Q: What does r2SCAN give for ZrTa2C2 (Immm)?
A: The energy of formation is -0.8 eV/atom.

Q: What does RPBE give for the YbMo<sub>6</sub>S<sub>8</sub>(11-20) surface (No. 148)?
A: The adsorption energy of whole CO2 in RPBE is -0.09 eV.

Q: What does r2SCAN give for Hf2SbAs (Amm2)?
A: The calculated band gap is 0.0 eV.

Q: What does r2SCAN give for Pt<sub>3</sub>GaSi<sub>5</sub> (No. 44)?
A: The density is 9.11 g/cm³, the energy above competing phases is -4 meV/atom, the cohesive energy is 5.31 eV/atom and the states at Fermi level is 0.15 per eV per atom.

Q: What does r2SCAN give for the (102) surface of PrCuS2 (P21/c)?
A: The surface energy is 0.5 J/m2.

Q: What does r2SCAN give for the MoPt2-type VPt<sub>2</sub>(031) surface?
A: The surface energy is 2.1 J/m2.

Task: estimate the r2SCAN result for the (110) surface of InAl3N4 (Pmn21).
Answer: surface energy 2.1 J/m2

Task: estimate the PBEsol result for KHf<sub>2</sub>Zr<sub>2</sub>N<sub>5</sub> (No. 166).
Answer: net moment 0.0 μB/atom

Task: estimate the r²SCAN+rVV10 result for the (011) surface of Cs3AsS4 (Pnma).
Answer: surface energy 0.3 J/m2

Task: estimate the r2SCAN result for TiZnGa2 (Pmma).
Answer: density 7.06 g/cm³, energy above competing phases -10 meV/atom, cohesive energy 3.37 eV/atom and states at Fermi level 0.26 per eV per atom

Task: estimate the r2SCAN result for Rh<sub>3</sub>Zn<sub>2</sub>P (No. 213).
Answer: energy of formation -0.5 eV/atom

Task: estimate the r²SCAN+rVV10 result for the Se<sub>7</sub>S<sub>2</sub>(100) surface (No. 5).
Answer: surface energy 0.2 J/m2

Task: estimate the r2SCAN result for the Na<sub>8</sub>GaAl<sub>4</sub>HSi<sub>6</sub>BO<sub>26</sub>F(010) surface (No. 1) (remark: may be polar).
Answer: surface energy 1.3 J/m2

Q: What does r²SCAN+rVV10 give for the SrLa<sub>2</sub>Cu<sub>2</sub>ZnTe<sub>3</sub>Se<sub>3</sub>(131) surface (No. 8) (remark: may be polar)?
A: The surface energy is 0.6 J/m2.

Q: What does r²SCAN+rVV10 give for the Sc<sub>3</sub>IrO<sub>7</sub>(011) surface (No. 20) (remark: the crystal distorts in a learned potential)?
A: The semilocal electron affinity is 5.53 eV and the semilocal ionisation energy is 5.96 eV.

Q: What does r²SCAN+rVV10 give for orthorhombic BaTh2N3F (Pnma)?
A: The energy of formation is -2.2 eV/atom.

Task: estimate the r2SCAN result for LiCr<sub>4</sub>N<sub>5</sub> (No. 2).
Answer: density 5.52 g/cm³, energy above competing phases 53 meV/atom, cohesive energy 4.70 eV/atom and states at Fermi level 0.48 per eV per atom

Q: What does r2SCAN give for TiNi<sub>3</sub> (No. 194)?
A: The density is 8.17 g/cm³, the energy above competing phases is 6 meV/atom, the cohesive energy is 5.12 eV/atom and the states at Fermi level is 0.21 per eV per atom.

Q: What does r2SCAN give for the Zr<sub>3</sub>Ti<sub>2</sub>Si<sub>3</sub>(012) surface (No. 42)?
A: The surface energy is 1.9 J/m2.

Task: estimate the r2SCAN result for PdAg2Te (Cmcm).
Answer: volume 21 Å³/atom

Task: estimate the r2SCAN result for Ti5AlGeSi8 (I41/a).
Answer: shear modulus 113 GPa and Young's modulus 264 GPa

Q: What does r2SCAN give for AgCO<sub>3</sub> (No. 63)?
A: The volume is 12 Å³/atom.

Q: What does r²SCAN+rVV10 give for La<sub>3</sub>AgSb<sub>2</sub>Te<sub>2</sub> (No. 9)?
A: The bulk modulus is 60 GPa.

Task: estimate the HSE06 result for TlDySe<sub>2</sub> (No. 166) (remark: 4f levels left out).
Answer: calculated band gap 1.7 eV